DFT results

r²SCAN gives W3O8 (space group Cmmm) a net magnetic moment μ of 0.00 μB per atom. r²SCAN+rVV10 predicts that NaAgGa2O4 (space group I-4) has a net magnetic moment μ of 0.00 μB per atom. r²SCAN+rVV10 predicts that Tl2Cu2SnS4 (space group Ibam) has a net magnetic moment μ of 0.00 μB per atom. HSE predicts that K2CoO3 (space group Cmce) has a net magnetic moment μ of 0.00 μB per atom. r²SCAN predicts that Cs4CuO4 (space group P-1) (remark: the magnetic order is undecided) has a net magnetic moment μ of 0.33 μB per atom. HSE gives beta-lithium phosphate a net magnetic moment μ of 0.00 μB per atom. r²SCAN+rVV10 predicts that Ge2Si7Cl (space group R-3m) has a net magnetic moment μ of 0.00 μB per atom. r²SCAN gives IrBe2 (space group Cmcm) a net magnetic moment μ of 0.00 μB per atom. r²SCAN predicts that FeCoAs4 (space group P2/m) has a net magnetic moment μ of 0.00 μB per atom. GGA-PBE predicts that ZnBe2Cl6 (space group P-4n2) has a net magnetic moment μ of 0.00 μB per atom. r²SCAN gives NaSrFeF6 (space group P2_12_12_1) (remark: the magnetic order is undecided) a net magnetic moment μ of 0.56 μB per atom. r²SCAN+rVV10 gives CoFeO3 (space group R-3) a net magnetic moment μ of 0.00 μB per atom. r²SCAN predicts that Cs3AgSi5 (space group Imm2) has a net magnetic moment μ of 0.00 μB per atom. r²SCAN predicts that Pd6Al2Ge (space group P-62m) has a net magnetic moment μ of 0.00 μB per atom. r²SCAN gives UFeNi (space group Imma) a net magnetic moment μ of 0.19 μB per atom. r²SCAN gives Mn6FeGe2 (space group P42/mnm) a net magnetic moment μ of 0.00 μB per atom. r²SCAN predicts that NdZn2 (space group Imma) (remark: 4f moments left out) has a net magnetic moment μ of 0.00 μB per atom. Measurements on NdZn2 (Imma) find a saturation moment per atom of 0.607 μB (KHg2 type). r²SCAN predicts that ZrMoRu2 (space group Fm-3m) has a net magnetic moment μ of 0.34 μB per atom. r²SCAN+rVV10 predicts that NaRuTeO6 (space group P2/c) has a net magnetic moment μ of 0.33 μB per atom. r²SCAN gives TiMn2Co4Si (space group P4/mmm) a net magnetic moment μ of 1.25 μB per atom. r²SCAN gives Rb2CuAuSe4 (space group P42/mnm) a net magnetic moment μ of 0.00 μB per atom. r²SCAN gives ScNiC (space group P4_2/mmc) a net magnetic moment μ of 0.00 μB per atom. GGA-PBE predicts that CsCu3O4 (space group Cmmm) has a net magnetic moment μ of 0.00 μB per atom. GGA-PBE gives Cs6TlTe2 (space group Immm) a net magnetic moment μ of 0.00 μB per atom. r²SCAN+U gives YMoO3 (space group R3c) a net magnetic moment μ of 0.00 μB per atom. r²SCAN gives ThOsSe (space group F-43m) a net magnetic moment μ of 0.00 μB per atom. r²SCAN+D4 gives Ti4Nb2C3I6 (space group C2/m) a net magnetic moment μ of 0.08 μB per atom. r²SCAN predicts that V2FeB7 (space group R-3m) has a net magnetic moment μ of 0.00 μB per atom. r²SCAN+D4 predicts that SbBr2F (space group P21) has a net magnetic moment μ of 0.00 μB per atom. r²SCAN+U predicts that SrY2Fe2O7 (space group P4_2/mnm) has a net magnetic moment μ of 0.00 μB per atom. r²SCAN+rVV10 predicts that Ba2SrSnSe4 (space group P2/m) has a net magnetic moment μ of 0.00 μB per atom. r²SCAN+U+rVV10 predicts that crednerite CuMnO2 has a net magnetic moment μ of 0.00 μB per atom.